We ran DFT-HSE06 on Y3Zn3N5 [R3m] and found that its calculated energy band gap is 1.63 eV.
We ran DFT-HSE06 on CsAlH2 [#63] and found that its calculated energy band gap is 1.39 eV.
We ran DFT-r2SCAN on KSH [#11] and found that its calculated energy band gap is 3.88 eV.
When LaBiS3 [#63] is calculated with HSE06+D3, the calculated energy band gap is 1.68 eV.
We ran DFT-r2SCAN on Ba3CdTiN4 [#129] and found that its calculated energy band gap is 0.55 eV.
We ran DFT-HSE06 on CsTlY2Te4 [#166] and found that its calculated energy band gap is 1.51 eV.
We ran PBE0 on NaAuTl [#63] and found that its calculated energy band gap is 0.00 eV.
When LiBeAsO3 [#2] is calculated with DFT-HSE06, the calculated energy band gap is 5.10 eV.